DFT results

r2SCAN+U run on monoclinic Fe3MoO6 (Cm, no. 8) finished: shear modulus = 55 GPa, Young's modulus = 147 GPa